(101) Hf₃BN surface (P2₁/m) | r²SCAN | surface energy: 2.52 J/m²
(011̄2) NaPaO₃ surface (R3c) | r²SCAN+rVV10 | surface energy: 1.18 J/m²
(101) Na₃NbS₄ surface (P4̄2₁c) | r²SCAN+rVV10 | surface energy: 0.33 J/m²
(100) Hf₂O(PO₄)₂ surface (Cmce) | r²SCAN | surface energy: 0.64 J/m²
HfZr2P (P42/n), (101) surface | r²SCAN | surface energy: 1.92 J/m²
(001) Nb₃Pd₂Pt₆Au surface (C2/m) | r²SCAN | surface energy: 1.25 J/m²
BaSb2Te4 (P63mc), (21-30) surface | r²SCAN+rVV10 (remark: perhaps lowered by a distortion) | surface energy: 0.42 J/m²
(011) W₃Te₂Se₄ surface (Cm) | r²SCAN+rVV10 | surface energy: 0.87 J/m²
(101̄0) ordered Ta₀.₂₅Nb₀.₇₅N surface (P6̄m2) | r²SCAN | surface energy: 2.83 J/m²
(111) Ti₄AgGa₇Al₄ surface (P4̄2m) | r²SCAN | surface energy: 1.59 J/m²
(011̄2) Lu₃Bi₁₃O₂₄ surface (R3) | r²SCAN | surface energy: 0.55 J/m²
(111) CaGdPt₂ surface (P4/mmm) | r²SCAN | surface energy: 1.05 J/m²
(0001) Ti₃N₂Cl₂ surface (R3̄m) | r²SCAN | surface energy: 0.03 J/m²
(202̄5) HoScReOs₃ surface (R3m) | r²SCAN | surface energy: 2.53 J/m²
Hf2TiNbC4 (P2/m), (111) surface | r²SCAN | surface energy: 1.67 J/m²
TaGaAs (C2/m), (40-3) surface | r²SCAN | surface energy: 1.19 J/m²